First-principles data

[r2SCAN] Sn at the Σ7 (0001) twist boundary in hexagonal close-packed Ru, solute on the Ru site 3.2 Å away from the interface plane, boundary area of 1.33 nm² per solute atom (remark: this method missed its lab check): segregation energy relative to a substitutional site in bulk Ru (negative = favorable segregation) = 0.17 eV